DFT results

Calculations on trigonal MgCu2SiO4 (space group P-3m1, no. 164) (at 6 GPa) with DFT (PBE) (remark: doubtful) yield a N(E) within ~0.2 eV of E_F of 0.296 states/eV per atom.
With DFT (PBEsol), we obtain for tetragonal CrOsHgZn (space group P4mm, no. 99) (at 8 GPa) a N(E) within ~0.2 eV of E_F of 0.903 states/eV per atom, a mean carrier speed at the Fermi energy of 2.650 10⁵ m/s, a degree of spin polarisation around E_F of 50.21 % and a maximum site-projected spin moment of 2.908 μ_B.
With DFT-LDA, we obtain for tetragonal ZnPbS2 (space group P4mm, no. 99) (remark: doubtful) a N(E) within ~0.2 eV of E_F of 0.164 states/eV per atom.
With DFT (PBEsol), we obtain for cubic Ni2ZnCu (space group Fm-3m, no. 225) (remark: doubtful) a N(E) within ~0.2 eV of E_F of 0.278 states/eV per atom.
With PW91, we obtain for L12 Pd3Fe (+1.2% biaxial strain in the (001) plane) a N(E) within ~0.2 eV of E_F of 0.727 states/eV per atom, a mean carrier speed at the Fermi energy of 3.330 10⁵ m/s, a degree of spin polarisation around E_F of -43.17 % and a maximum site-projected spin moment of 3.372 μ_B. In the lab, unstrained Pd3Fe (AuCu3 type, Pm-3m) shows an ordered moment of 2.73 μB (for Fe, literature value, atomic order possibly incomplete).
Calculations on an atomically thin sheet of MoReSe4 with DFT-LDA yield a N(E) within ~0.2 eV of E_F of 0.424 states/eV per atom.
Calculations on MgAgZnSn (space group F-43m) with LAK yield a N(E) within ~0.2 eV of E_F of 0.425 states/eV per atom and a mean carrier speed at the Fermi energy of 10.90 10⁵ m/s.
Calculations on hexagonal Ti4TeSe3 (space group P-6m2, no. 187) with DFT (r2SCAN) yield a N(E) within ~0.2 eV of E_F of 0.625 states/eV per atom.
With DFT (PBE), we obtain for trigonal CrNiTe2 (space group P-3m1, no. 164) (-3% uniaxial strain along [11-20]) a N(E) within ~0.2 eV of E_F of 0.601 states/eV per atom, a mean carrier speed at the Fermi energy of 3.973 10⁵ m/s, a degree of spin polarisation around E_F of 36.39 %, a maximum site-projected spin moment of 2.627 μ_B, an E(ε) − E(0) of 3.580 meV/atom and a uniaxial stress σ (positive in tension) of -2.078 GPa.
With DFT-LDA, we obtain for rhombohedral InPbTe (space group R-3m, no. 166) a N(E) within ~0.2 eV of E_F of 0.129 states/eV per atom.
Calculations on an atomically thin sheet of WSeTe (+1.5% uniaxial strain along a shortest lattice vector) with DFT (r2SCAN) yield a N(E) within ~0.2 eV of E_F of 0.196 states/eV per atom.
With PBE+D3(BJ), we obtain for hexagonal WReSe4 (space group P-6m2, no. 187) a N(E) within ~0.2 eV of E_F of 0.556 states/eV per atom, a degree of spin polarisation around E_F of 9.76 % and a maximum site-projected spin moment of 0.282 μ_B.
With DFT (PBE), we obtain for monoclinic Ru2PtNi (space group P2/m, no. 10) (at 5 GPa) a N(E) within ~0.2 eV of E_F of 1.423 states/eV per atom and a mean carrier speed at the Fermi energy of 3.189 10⁵ m/s.
Calculations on orthorhombic VHf2NbC4 (space group Pmmm, no. 47) (-2% biaxial strain in the (001) plane) with DFT (PBEsol) yield a N(E) within ~0.2 eV of E_F of 0.361 states/eV per atom, an E(ε) − E(0) of 18.16 meV/atom and a mean in-plane normal stress in the tension-positive convention of -13.01 GPa.
Calculations on tetragonal silver cobalt oxide (space group P4/mmm, no. 123) (at 16 GPa) with DFT (PBE) (remark: not the ground state) yield a N(E) within ~0.2 eV of E_F of 1.064 states/eV per atom, a mean carrier speed at the Fermi energy of 2.324 10⁵ m/s, a degree of spin polarisation around E_F of -65.01 % and a maximum site-projected spin moment of 2.562 μ_B.
With DFT-LDA, we obtain for tetragonal Hf2Au (space group I4/mmm, no. 139) (-0.75% biaxial strain in the (001) plane) a N(E) within ~0.2 eV of E_F of 0.380 states/eV per atom and a mean carrier speed at the Fermi energy of 4.983 10⁵ m/s.
Calculations on orthorhombic WMo (space group Cmmm, no. 65) (-1.2% biaxial strain in the (001) plane) with DFT (PBE) yield a N(E) within ~0.2 eV of E_F of 0.551 states/eV per atom and a mean in-plane normal stress in the tension-positive convention of -5.979 GPa.
Calculations on trigonal V2SSeTe2 (space group P3m1, no. 156) (on the lattice of Mo2SSeTe2) with PBE+D3(BJ) yield a N(E) within ~0.2 eV of E_F of 0.685 states/eV per atom, a degree of spin polarisation around E_F of -39.23 % and a maximum site-projected spin moment of 0.863 μ_B.
Calculations on VMoN2 (space group P-6m2) (+2% biaxial strain in the (0001) plane, other dimensions held) with DFT (PBEsol) yield a N(E) within ~0.2 eV of E_F of 0.566 states/eV per atom, an E(ε) − E(0) of 17.70 meV/atom and a mean in-plane normal stress in the tension-positive convention of 14.83 GPa.
Calculations on CoNiAl (space group I4mm) (+3% uniaxial strain along [110], other dimensions held) with DFT (PBE) yield a N(E) within ~0.2 eV of E_F of 1.421 states/eV per atom, a mean carrier speed at the Fermi energy of 1.848 10⁵ m/s, a degree of spin polarisation around E_F of -65.25 %, a maximum site-projected spin moment of 1.074 μ_B, an E(ε) − E(0) of 8.544 meV/atom and a uniaxial stress σ (positive in tension) of 7.838 GPa.
Calculations on trigonal MoSiC2 (space group P3m1, no. 156) with AM05 yield a N(E) within ~0.2 eV of E_F of 0.426 states/eV per atom.
Calculations on rhombohedral GdYPt2Pb2 (space group R3m, no. 160) with DFT (PBEsol) yield a N(E) within ~0.2 eV of E_F of 1.094 states/eV per atom, a degree of spin polarisation around E_F of -11.54 % and a maximum site-projected spin moment of 6.853 μ_B.
Calculations on orthorhombic PbSi4CGe4 (space group Imm2, no. 44) (+2% biaxial strain in the (001) plane) with RPBE yield a N(E) within ~0.2 eV of E_F of 0.115 states/eV per atom.
Calculations on L10 TiGa (space group P4/mmm) (+2.4% uniaxial strain along [001]) with DFT (PBEsol) yield a N(E) within ~0.2 eV of E_F of 0.715 states/eV per atom, a mean carrier speed at the Fermi energy of 4.153 10⁵ m/s, an E(ε) − E(0) of 3.423 meV/atom and a uniaxial stress σ (positive in tension) of 3.284 GPa.
With DFT (r2SCAN), we obtain for an atomically thin sheet of TaSSe a N(E) within ~0.2 eV of E_F of 0.792 states/eV per atom and a mean 2D Young's modulus of 104.5 N/m.
Calculations on orthorhombic Au2AgSb (space group Amm2, no. 38) with DFT (r2SCAN) (remark: doubtful) yield a N(E) within ~0.2 eV of E_F of 0.292 states/eV per atom.
Calculations on tetragonal Hf4ZrN5 (space group I4/mmm, no. 139) with DFT (r2SCAN) yield a N(E) within ~0.2 eV of E_F of 0.297 states/eV per atom.
Calculations on trigonal WSnS3Se (space group P3m1, no. 156) with DFT (PBE) yield a N(E) within ~0.2 eV of E_F of 0.236 states/eV per atom.
Calculations on trigonal NbMoN2 (space group P-3m1, no. 164) (+2% biaxial strain in the (0001) plane) with AM05 yield a N(E) within ~0.2 eV of E_F of 0.399 states/eV per atom, a mean carrier speed at the Fermi energy of 5.833 10⁵ m/s, an E(ε) − E(0) of 17.86 meV/atom and a mean in-plane normal stress in the tension-positive convention of 13.10 GPa.
Calculations on tetragonal CaBi2Pb (space group P4/mmm, no. 123) (+1% uniaxial strain along [100], other dimensions held) with DFT-LDA yield a N(E) within ~0.2 eV of E_F of 0.584 states/eV per atom, a mean carrier speed at the Fermi energy of 6.834 10⁵ m/s, an E(ε) − E(0) of 0.429 meV/atom and a uniaxial stress σ (positive in tension) of 0.572 GPa.
Calculations on tetragonal SnCdS2 (space group P4/mmm, no. 123) (+2% uniaxial strain along [100]) with DFT (r2SCAN) yield a N(E) within ~0.2 eV of E_F of 0.157 states/eV per atom, a mean carrier speed at the Fermi energy of 6.862 10⁵ m/s, an E(ε) − E(0) of 1.611 meV/atom and a uniaxial stress σ (positive in tension) of 1.324 GPa.
With DFT (PBE), we obtain for monoclinic CoNiGeSi (space group P21/m, no. 11) (-1% biaxial strain in the (010) plane) a N(E) within ~0.2 eV of E_F of 0.353 states/eV per atom.